Q: What does MACE-MPA-0 (machine-learned potential) give for the point defect $\mathrm{Cl_{O}}$ in Ba$_{2}$ZrSnO$_{6}$ (barium zirconium tin oxide) [Fm$\bar{3}$m, #225] (1/24 substitution)?
A: The substitution energy is 3.1 eV.

Task: estimate the DFT-r2SCAN result for F substituting for O (next to 2 Ti) in Ba3TaTi2O9 [P-3m1] (1 in 18) (remark: doubtful: it includes the strain energy of another functional's geometry).
Answer: substitution energy 0.0 eV